1. Ta2Be intermetallic (I4/mcm, tetragonal): r2SCAN + SOC + Boltzmann transport (remark: the same calculation in r2SCAN missed its lab check; the mean free path is too short for Boltzmann transport to be reliable) phonon-limited resistivity at 373 K (along a) 51.6 μΩ cm, phonon-limited resistivity at 373 K (along c) 33.0 μΩ cm, phonon-limited resistivity at 373 K (averaged over directions) 43.4 μΩ cm
2. V2AlC MAX phase (P63/mmc): r2SCAN + Boltzmann transport (remark: this method missed its lab check) phonon-limited resistivity at 373 K (along a) 18.8 μΩ cm, phonon-limited resistivity at 373 K (along c) 82.0 μΩ cm, phonon-limited resistivity at 373 K (averaged over directions) 25.3 μΩ cm
3. SnP (I4mm): r2SCAN + Boltzmann transport (remark: this method missed its lab check) phonon-limited resistivity at 373 K (along a) 7.80 μΩ cm, phonon-limited resistivity at 373 K (along c) 61.0 μΩ cm, phonon-limited resistivity at 373 K (averaged over directions) 11.0 μΩ cm
4. SrNi2Ge (P63/mmc): PBEsol + Boltzmann transport (remark: the same calculation in r2SCAN missed its lab check) phonon-limited resistivity at 373 K (along a) 9.77 μΩ cm, phonon-limited resistivity at 373 K (along c) 128 μΩ cm, phonon-limited resistivity at 373 K (averaged over directions) 14.1 μΩ cm
5. YRu2Si2 (yttrium ruthenium silicide) (I4/mmm, tetragonal): PBEsol + Boltzmann transport (remark: the same calculation in r2SCAN missed its lab check) phonon-limited resistivity at 373 K (along a) 24.1 μΩ cm, phonon-limited resistivity at 373 K (along c) 13.7 μΩ cm, phonon-limited resistivity at 373 K (averaged over directions) 19.3 μΩ cm
6. YAu2 intermetallic (I4/mmm, tetragonal): RPBE + Boltzmann transport (remark: the same calculation in r2SCAN missed its lab check) phonon-limited resistivity at 373 K (along a) 16.7 μΩ cm, phonon-limited resistivity at 373 K (along c) 12.2 μΩ cm, phonon-limited resistivity at 373 K (averaged over directions) 14.9 μΩ cm
7. NiAs-type PtBi (P63/mmc, hexagonal): r2SCAN + Boltzmann transport (remark: this method missed its lab check) phonon-limited resistivity at 373 K (along a) 13.0 μΩ cm, phonon-limited resistivity at 373 K (along c) 19.1 μΩ cm, phonon-limited resistivity at 373 K (averaged over directions) 14.5 μΩ cm
8. Re2C (rhenium carbide) (P63/mmc, hexagonal): PBEsol + Boltzmann transport (remark: the same calculation in r2SCAN missed its lab check) phonon-limited resistivity at 373 K (along a) 13.9 μΩ cm, phonon-limited resistivity at 373 K (along c) 5.46 μΩ cm, phonon-limited resistivity at 373 K (averaged over directions) 9.17 μΩ cm
9. D022 Al3Hf (I4/mmm, tetragonal), Al3Ti-type structure: RPBE + Boltzmann transport (remark: the same calculation in r2SCAN missed its lab check) phonon-limited resistivity at 373 K (along a) 13.5 μΩ cm, phonon-limited resistivity at 373 K (along c) 14.6 μΩ cm, phonon-limited resistivity at 373 K (averaged over directions) 13.8 μΩ cm
10. γ-TiCu (P4/nmm): PBEsol + Boltzmann transport (remark: the same calculation in r2SCAN missed its lab check) phonon-limited resistivity at 373 K (along a) 19.4 μΩ cm, phonon-limited resistivity at 373 K (along c) 25.7 μΩ cm, phonon-limited resistivity at 373 K (averaged over directions) 21.2 μΩ cm
11. CoSn-type NiIn: RPBE + Boltzmann transport (remark: the same calculation in r2SCAN missed its lab check) phonon-limited resistivity at 373 K (along a) 38.2 μΩ cm, phonon-limited resistivity at 373 K (along c) 5.64 μΩ cm, phonon-limited resistivity at 373 K (averaged over directions) 13.1 μΩ cm
12. Ti2AlN (P63/mmc): r2SCAN + Boltzmann transport (remark: this method missed its lab check) phonon-limited resistivity at 373 K (along a) 21.7 μΩ cm, phonon-limited resistivity at 373 K (along c) 32.5 μΩ cm, phonon-limited resistivity at 373 K (averaged over directions) 24.4 μΩ cm
13. hexagonal Pd2Si: PBEsol + Boltzmann transport (remark: the same calculation in r2SCAN missed its lab check) phonon-limited resistivity at 373 K (along a) 29.0 μΩ cm, phonon-limited resistivity at 373 K (along c) 21.1 μΩ cm, phonon-limited resistivity at 373 K (averaged over directions) 25.7 μΩ cm
14. Ni2In3 (P-3m1): RPBE + Boltzmann transport (remark: the same calculation in r2SCAN missed its lab check) phonon-limited resistivity at 373 K (along a) 10.6 μΩ cm, phonon-limited resistivity at 373 K (along c) 16.0 μΩ cm, phonon-limited resistivity at 373 K (averaged over directions) 12.0 μΩ cm
15. Ta3B2 (tantalum boride) (P4/mbm, tetragonal): PBEsol + Boltzmann transport (remark: the same calculation in r2SCAN missed its lab check) phonon-limited resistivity at 373 K (along a) 13.8 μΩ cm, phonon-limited resistivity at 373 K (along c) 8.14 μΩ cm, phonon-limited resistivity at 373 K (averaged over directions) 11.2 μΩ cm
16. NbPd2 intermetallic (Immm, orthorhombic): RPBE + Boltzmann transport (remark: the same calculation in r2SCAN missed its lab check) phonon-limited resistivity at 373 K (along a) 14.4 μΩ cm, phonon-limited resistivity at 373 K (along b) 15.1 μΩ cm, phonon-limited resistivity at 373 K (along c) 29.1 μΩ cm, phonon-limited resistivity at 373 K (averaged over directions) 17.6 μΩ cm
17. Zr4Al3 intermetallic (P6/mmm, hexagonal): r2SCAN + Boltzmann transport (remark: this method missed its lab check) phonon-limited resistivity at 373 K (along a) 38.6 μΩ cm, phonon-limited resistivity at 373 K (along c) 19.2 μΩ cm, phonon-limited resistivity at 373 K (averaged over directions) 28.9 μΩ cm
18. C40 NbSi2 (P6222): PBEsol + Boltzmann transport (remark: the same calculation in r2SCAN missed its lab check) phonon-limited resistivity at 373 K (along a) 54.3 μΩ cm, phonon-limited resistivity at 373 K (along c) 29.6 μΩ cm, phonon-limited resistivity at 373 K (averaged over directions) 42.5 μΩ cm
19. FeB-type TiB: RPBE + Boltzmann transport (remark: the same calculation in r2SCAN missed its lab check) phonon-limited resistivity at 373 K (along a) 35.6 μΩ cm, phonon-limited resistivity at 373 K (along b) 14.1 μΩ cm, phonon-limited resistivity at 373 K (along c) 31.4 μΩ cm, phonon-limited resistivity at 373 K (averaged over directions) 22.9 μΩ cm
20. Ni2Ga3 intermetallic (P-3m1, trigonal): PBEsol + Boltzmann transport (remark: the same calculation in r2SCAN missed its lab check) phonon-limited resistivity at 373 K (along a) 8.16 μΩ cm, phonon-limited resistivity at 373 K (along c) 11.9 μΩ cm, phonon-limited resistivity at 373 K (averaged over directions) 9.11 μΩ cm
21. D022 TaPd3 (I4/mmm): PBEsol + Boltzmann transport (remark: the same calculation in r2SCAN missed its lab check) phonon-limited resistivity at 373 K (along a) 11.2 μΩ cm, phonon-limited resistivity at 373 K (along c) 15.0 μΩ cm, phonon-limited resistivity at 373 K (averaged over directions) 12.3 μΩ cm
22. Mg2Cu3Si (magnesium copper silicide) (P63/mmc, hexagonal): r2SCAN + Boltzmann transport (remark: this method missed its lab check) phonon-limited resistivity at 373 K (along a) 13.2 μΩ cm, phonon-limited resistivity at 373 K (along c) 5.74 μΩ cm, phonon-limited resistivity at 373 K (averaged over directions) 9.20 μΩ cm
23. B19 WIr (Pmma, orthorhombic): r2SCAN + SOC + Boltzmann transport (remark: the same calculation in r2SCAN missed its lab check) phonon-limited resistivity at 373 K (along a) 19.9 μΩ cm, phonon-limited resistivity at 373 K (along b) 16.5 μΩ cm, phonon-limited resistivity at 373 K (along c) 17.7 μΩ cm, phonon-limited resistivity at 373 K (averaged over directions) 17.9 μΩ cm
24. CuAl2-type AgIn2: PBEsol + Boltzmann transport (remark: the same calculation in r2SCAN missed its lab check) phonon-limited resistivity at 373 K (along a) 11.8 μΩ cm, phonon-limited resistivity at 373 K (along c) 13.1 μΩ cm, phonon-limited resistivity at 373 K (averaged over directions) 12.2 μΩ cm